At the PBEsol (partly with r²SCAN force constants) + T-matrix and Boltzmann transport level, Gd on C's site in 3C-SiC in F-43m (charge +3, Gd relaxed off the site, no free-carrier scattering) (remark: the same calculation in r2SCAN missed its lab check on dopants that give free carriers; the defect's scattering is probably a little low; may not be converged in the phonon mesh; from a small supercell, whose images affect the defect strongly) shows a defect concentration at which κ_latt(300 K) is 10% below its defect-free value of 1.3e+18 cm^-3 and a defect concentration at which κ_latt(300 K) is 50% below its defect-free value of 2e+19 cm^-3.